Sc₂BiSbTe₆ [Pm, #6]
functional: rev-vdW-DF2
hole mass (harmonic mean over directions): 0.447 m_e